{"compound": "C6H8CdClO3P", "space_group": "No. 15", "method": "r²SCAN+rVV10", "bulk modulus [GPa]": 25}
{"compound": "Mg2ZrCu", "space_group": "No. 139", "method": "r2SCAN", "bulk modulus [GPa]": 72}